compound & space group & functional & V/N [Å³/atom] \\
\hline
tetragonal YRh$_{2}$Si$_{2}$ & #139 & DFT-r2SCAN & 16 \\